Calculated properties

| formula | space group | case | method | result |
|---|---|---|---|---|
| cubic Mn6FeInO2 | No. 225 | biaxially strained by -2.4% in the (001) plane | r²SCAN | electronic DOS in a window of about ±0.2 eV centered on the Fermi energy 0.486 states/eV per atom; DOS spin polarization near E_F -41.31 %; largest local spin magnetic moment μ_spin 3.715 μ_B; ΔE vs. the undeformed cell 6.049 meV per atom; average in-plane stress (tensile positive) -3.017 GPa |
| tetragonal CaRuC | No. 129 | at the lattice parameters of CaFeC | MS-B86bl | electronic DOS in a window of about ±0.2 eV centered on the Fermi energy 0.643 states/eV per atom |
| cubic Cr6InSi | No. 200 | biaxially strained by -2% in the (001) plane | r²SCAN | electronic DOS in a window of about ±0.2 eV centered on the Fermi energy 0.582 states/eV per atom; ΔE vs. the undeformed cell 12.65 meV per atom; average in-plane stress (tensile positive) -8.760 GPa |
| monoclinic Ni2GeSi | No. 11 | +2% equibiaxial strain in (001), other strain components zero | LAK | electronic DOS in a window of about ±0.2 eV centered on the Fermi energy 0.263 states/eV per atom |